DFT results

| compound | symmetry | case | method | surface energy γ [J m-2] |
|---|---|---|---|---|
| AcOCl (actinium oxychloride) | P4/nmm, No. 129 | (100)-oriented surface, film thickness 4.2 Å | MACE-MPA-0 (machine-learned potential) | 0.45 |